We ran LDA on r²SCAN+rVV10 geometries on an antipolar Pbca ZrO2 (001) slab in vacuum (6 cation layers) (hkl for a 10.1 × 5.3 × 5.1 Å cell, adsorbate-free, 2 Zr → Gd substitution + 1 O vacancy per 53 Å² cell, Gd in cation layer 1 from the surface) (remark: the same calculation in r2SCAN+rVV10 missed its lab check; includes a lasting rearrangement of the host; the doped film is only metastable with the dopants in the middle; includes a rearrangement of a face with the dopants in the middle) and found that its segregation energy from the film's middle (negative if favorable) is -0.616 eV per Gd.